DFT results

rhombohedral Ga2Au4AgLa (space group R-3m, no. 166) by r2SCAN => width of the energy range where the principal components of Re ε differ in sign 0.00 eV, average imaginary part of the interband relative permittivity (800–2500 nm) 48
Ni2GaTe3 (space group P-3m1) by r2SCAN+rVV10 => shortest Ni–Te bond length 2.50 Å, shortest Ni–Ga bond length 2.53 Å
WMoNiB2 (space group Imm2) by r2SCAN => average Bader charge of W 0.91 e, average Bader charge of Mo 0.85 e, average Bader charge of Ni -0.28 e, average Bader charge of B -0.74 e
tetragonal InAg2F6 (space group P42/mnm, no. 136) by r2SCAN => orbital-resolved DOS at EF for Ag 4d (eV⁻¹ per Ag atom) 1.01, orbital-resolved DOS at EF for In 5s (eV⁻¹ per In atom) 0.009, orbital-resolved DOS at EF for In 5p (eV⁻¹ per In atom) 0.015, orbital-resolved DOS at EF for F 2p (eV⁻¹ per F atom) 0.13
Hf6ON2 (space group P-31m) by r2SCAN => ε2 at 3 eV excluding the intraband (Drude) term 11, ε2 at 5 eV excluding the intraband (Drude) term 8.6
orthorhombic MnSeO3 (space group Pnma, no. 62) by r2SCAN+U shifted to the HSE06 gap => refractive index at 589 nm for light polarized along a 1.93, index of refraction for b-polarized light (589 nm) 2.08, c-axis refractive index at 589 nm 2.07
cubic CuRhCoGe (space group F-43m, no. 216) by r2SCAN => plasma frequency ωp 4.87 eV, root-mean-square Fermi velocity 6.05 ×10⁵ m/s, ρ·λ 13.1 ×10⁻¹⁶ Ω m²
rhombohedral Pb3Sb2Te2S4 (space group R-3m, no. 166) by r2SCAN+rVV10 => density-of-states mass of conduction electrons 0.14 mₑ, effective density of states for electrons at T = 300 K 1.3e+18 cm^-3, energy of the next conduction band above the lowest one 0.48 eV, mh 0.16 mₑ, valence-band density-of-states effective mass 0.15 mₑ, effective density of states for holes at T = 300 K 1.4e+18 cm^-3
rhombohedral Th2H2TeS2 (space group R-3m, no. 166) by r2SCAN+rVV10 => magnitude of the H quadrupole coupling constant 0.030 MHz, highest H NQR frequency 0.023 MHz, electric field gradient Vzz at Te 7.07 ×10²¹ V/m², asymmetry parameter of the electric field gradient at Te 0.00, electric field gradient Vzz at S 0.70 ×10²¹ V/m², asymmetry parameter of the electric field gradient at S 0.00
orthorhombic Pu2F5 (space group Ibam, no. 72) by r2SCAN+U => shortest Pu–F bond length 2.45 Å
monoclinic TlLiKCl3 (space group P21/m, no. 11) by r2SCAN+rVV10 => volume 29 Å³ per atom
Sr2NH (space group R-3m) by r2SCAN shifted to the HSE06 gap => static index of refraction (electronic only) 2.20, electronic part of the relative permittivity (εel) 4.83, RI at 589 nm 2.38, static electronic birefringence 0.054, birefringence (λ = 589 nm) 0.091, direct absorption onset at α = 1 μm⁻¹ 2.81 eV
rhombohedral MgAg3Rb3Cl8 (space group R-3m, no. 166) by r2SCAN+rVV10 shifted to the HSE06 gap => direct absorption onset at α = 1 μm⁻¹ 5.17 eV, computed energy difference ΔE (absorption onset minus band gap) 0.86 eV, direct absorption onset at α = 10 μm⁻¹ 6.20 eV, α_direct at λ = 589 nm 0.00 per μm, η_max of an ideal 0.5 μm thick solar cell (direct transitions only) 0.0 %
orthorhombic HgCuCsSe2 (space group Cmme, no. 67) by r2SCAN+rVV10 => average Bader charge of Cs 0.80 e, average Bader charge of Cu 0.28 e, average Bader charge of Hg 0.36 e, average Bader charge of Se -0.72 e
LaAgP4O12 (space group P21/c) by r2SCAN => conduction-band effective mass 0.65 mₑ
tetragonal SnPd9Ta2 (space group P4/mmm, no. 123) by r2SCAN => unscreened Drude plasma energy 2.35 eV, lowest bare plasma energy over all polarisations 1.71 eV, lowest plasmon energy 20.71 eV, percentage of solar radiation absorbed by an opaque slab 41 %, T_vis of a 10 nm film 12 %, width of the energy range where the principal components of Re ε differ in sign 0.00 eV
monoclinic ZnAuBa2N (space group P21/m, no. 11) by r2SCAN+rVV10 => worst-axis resistivity scaling figure of merit ρ0 × λ 41.5 ×10⁻¹⁶ Ω m²
Ca3PdZn2 (space group Pnma) by r2SCAN => number of electrons in occupied 4d states per Pd atom 9.7, occupied Pd 4d band centre relative to EF -3.22 eV, number of electrons in occupied 3d states per Zn atom 10, occupied Zn 3d band centre relative to EF -7.38 eV
auerbakhite (MnTl2As2S5) by r2SCAN => pressure coefficient of the band gap dE_g/dP -63.3 meV/GPa, computed ∂Eg/∂(ln V) 1.26 eV, computed derivative of the smallest direct gap with respect to ln V 1.71 eV, normalized volume derivative of the magnetic moment, (V/M)(dM/dV) 0.06, bulk modulus B 19.9 GPa
trigonal Co2NaRb3Br8 (space group P-3m1, no. 164) by r2SCAN+U+rVV10 => hole effective mass in the ab plane 10 mₑ, hole effective mass along [001] 30 mₑ
orthorhombic CuSrBaGe2Si (space group Fmmm, no. 69) by r2SCAN => average Bader volume per Ba atom 26.9 Å^3, average Bader volume per Sr atom 20.7 Å^3, average Bader volume per Cu atom 20.0 Å^3, average Bader volume per Ge atom 27.9 Å^3, average Bader volume per Si atom 25.8 Å^3
orthorhombic CuGe2P3 (space group Imm2, no. 44) by r2SCAN => occupied P 3p band centre relative to EF -4.61 eV
orthorhombic Zn5AuAg (space group Imma, no. 74) by r2SCAN => reflectance trough wavelength 630 nm, reflectance at the dip minimum 61 %
AgCuHgI4 (space group P222) by r2SCAN+rVV10 => conduction-band effective mass 0.29 mₑ